Computed values

When Ir$_{3}$Y$_{7}$ in P6$_{3}$mc is calculated with DFT-r2SCAN, the calculated band gap with spin-orbit coupling is 0.00 eV.